First-principles data

TiS2O6 (P-3m1); PBEsol+DMFT; max. long-lived d moment (PM state) 0.000 μ_B; largest unscreened (instantaneous) d-shell local moment 1.190 μ_B
Nb2Pd3S8 (P-3m1, #164); PBEsol+DMFT; max. long-lived d moment (PM state) 0.038 μ_B; largest unscreened (instantaneous) d-shell local moment 1.647 μ_B
Fe (Fm-3m, #225), +0.5% uniaxial strain along [111]; PBEsol+DMFT; max. long-lived d moment (PM state) 0.606 μ_B; largest unscreened (instantaneous) d-shell local moment 1.917 μ_B; quasiparticle mass enhancement 1.886
CoMo2 (I4/mcm, #140); PBEsol+DMFT; max. long-lived d moment (PM state) 0.121 μ_B; largest unscreened (instantaneous) d-shell local moment 1.786 μ_B; quasiparticle mass enhancement 1.215
ZrNiO3 (R-3, #148); PBEsol+DMFT; max. long-lived d moment (PM state) 1.882 μ_B; largest unscreened (instantaneous) d-shell local moment 1.917 μ_B
CaCdCu4O6 (Pmm2), +0.5% biaxial strain in the (001) plane; PBEsol+DMFT; max. long-lived d moment (PM state) 0.835 μ_B; largest unscreened (instantaneous) d-shell local moment 0.936 μ_B
orthorhombic MoB; PBEsol+DMFT; max. long-lived d moment (PM state) 0.046 μ_B; largest unscreened (instantaneous) d-shell local moment 1.717 μ_B; quasiparticle mass enhancement 1.087
In2AgMnTe4 (I-42m, #121), +1.5% biaxial strain in the (001) plane; PBEsol+DMFT; max. long-lived d moment (PM state) 3.968 μ_B; largest unscreened (instantaneous) d-shell local moment 4.032 μ_B
Fe4Sr2GeP3 (Amm2, #38); PBEsol+DMFT; max. long-lived d moment (PM state) 0.234 μ_B; largest unscreened (instantaneous) d-shell local moment 1.707 μ_B; quasiparticle mass enhancement 1.373
L21 AlCo2Ta, +0.5% biaxial strain in the (001) plane; PBEsol+DMFT; max. long-lived d moment (PM state) 0.489 μ_B; largest unscreened (instantaneous) d-shell local moment 1.455 μ_B; quasiparticle mass enhancement 1.869
TiGeO4 (I-4, #82), -0.75% biaxial strain in the (001) plane; PBEsol+DMFT; max. long-lived d moment (PM state) 0.046 μ_B; largest unscreened (instantaneous) d-shell local moment 1.206 μ_B
Al6Fe5Mn (P4/mmm, #123); PBEsol+DMFT; max. long-lived d moment (PM state) 2.104 μ_B; largest unscreened (instantaneous) d-shell local moment 2.636 μ_B
Pt3Rh3IrFe2 (Cm, #8), +1% biaxial strain in the (010) plane; PBEsol+DMFT (remark: not the ground state); max. long-lived d moment (PM state) 2.520 μ_B; largest unscreened (instantaneous) d-shell local moment 2.792 μ_B
Cu9Mn2Sb (P4/mmm, #123), on the lattice of Mn2Ni9Sb; PBEsol+DMFT; max. long-lived d moment (PM state) 3.418 μ_B; largest unscreened (instantaneous) d-shell local moment 3.562 μ_B
L12 Fe3Ge, +2% biaxial strain in the (001) plane; PBEsol+DMFT; max. long-lived d moment (PM state) 2.005 μ_B; largest unscreened (instantaneous) d-shell local moment 2.429 μ_B
MnKAs (P4/nmm, #129), at 4.5 GPa; PBEsol+DMFT; max. long-lived d moment (PM state) 2.298 μ_B; largest unscreened (instantaneous) d-shell local moment 2.835 μ_B
Mn2VGe (P4/mmm, #123), -1.2% biaxial strain in the (100) plane; PBEsol+DMFT; max. long-lived d moment (PM state) 0.512 μ_B; largest unscreened (instantaneous) d-shell local moment 1.949 μ_B; quasiparticle mass enhancement 1.636
Cu2Co (P-3m1, #164); PBEsol+DMFT; max. long-lived d moment (PM state) 0.897 μ_B; largest unscreened (instantaneous) d-shell local moment 1.617 μ_B; quasiparticle mass enhancement 2.557
Nb2PdO6 (C2/m, #12); PBEsol+DMFT; max. long-lived d moment (PM state) 1.653 μ_B; largest unscreened (instantaneous) d-shell local moment 1.754 μ_B
CoNiV2Sb4 (P-3m1), +1.5% biaxial strain in the (0001) plane, other dimensions held; PBEsol+DMFT; max. long-lived d moment (PM state) 0.866 μ_B; largest unscreened (instantaneous) d-shell local moment 2.192 μ_B; quasiparticle mass enhancement 1.653
CuCsBr2I (I4/mmm, #139); PBEsol+DMFT; max. long-lived d moment (PM state) 0.005 μ_B; largest unscreened (instantaneous) d-shell local moment 0.420 μ_B
NbCaS3 (Pm-3m, #221); PBEsol+DMFT; max. long-lived d moment (PM state) 0.097 μ_B; largest unscreened (instantaneous) d-shell local moment 1.700 μ_B; quasiparticle mass enhancement 1.113
RuAlO4 (P21/c); PBEsol+DMFT; max. long-lived d moment (PM state) 2.234 μ_B; largest unscreened (instantaneous) d-shell local moment 2.586 μ_B
AlNi6Mn (P4/mmm, #123), on the lattice of MnNi6In; PBEsol+DMFT; max. long-lived d moment (PM state) 3.622 μ_B; largest unscreened (instantaneous) d-shell local moment 3.771 μ_B
AlGaNi2CoFeTi2 (Pmm2, #25); PBEsol+DMFT; max. long-lived d moment (PM state) 0.577 μ_B; largest unscreened (instantaneous) d-shell local moment 1.770 μ_B; quasiparticle mass enhancement 1.598
MoHfTi2Se8 (Cm, #8); PBEsol+DMFT; max. long-lived d moment (PM state) 0.399 μ_B; largest unscreened (instantaneous) d-shell local moment 1.824 μ_B; quasiparticle mass enhancement 1.207
Mn2LaBaS5 (P4/mmm, #123), at 8 GPa; PBEsol+DMFT; max. long-lived d moment (PM state) 3.467 μ_B; largest unscreened (instantaneous) d-shell local moment 3.651 μ_B
AlNb2Ti (P42/mmc, #131); PBEsol+DMFT; max. long-lived d moment (PM state) 0.263 μ_B; largest unscreened (instantaneous) d-shell local moment 1.750 μ_B; quasiparticle mass enhancement 1.181
Pd6AuCu (P4/mmm); PBEsol+DMFT; max. long-lived d moment (PM state) 0.122 μ_B; largest unscreened (instantaneous) d-shell local moment 0.704 μ_B; quasiparticle mass enhancement 1.176
Au2Cu2Ni5 (Immm, #71), +2% biaxial strain in the (001) plane, other dimensions held; PBEsol+DMFT; max. long-lived d moment (PM state) 0.376 μ_B; largest unscreened (instantaneous) d-shell local moment 1.023 μ_B; quasiparticle mass enhancement 2.553
Ni, +1.5% uniaxial strain along [111], other dimensions held; PBEsol+DMFT; max. long-lived d moment (PM state) 0.328 μ_B; largest unscreened (instantaneous) d-shell local moment 1.041 μ_B; quasiparticle mass enhancement 2.325
MnNiCa3O6 (R-3c, #167); PBEsol+DMFT (remark: not the ground state); max. long-lived d moment (PM state) 2.929 μ_B; largest unscreened (instantaneous) d-shell local moment 3.128 μ_B